Calculated properties

We ran DFT-r2SCAN on the (20-1) face of intermetallic Ca2Cu2Al3 [C2/m, #12] (top layer a half-occupied layer of Ca, then Al) and found that its work function is 2.96 eV. We ran DFT-r2SCAN on the (210) face of intermetallic Pd2Al [Pnma, #62] (top layer PdAl, then Pd) and found that its work function is 4.71 eV.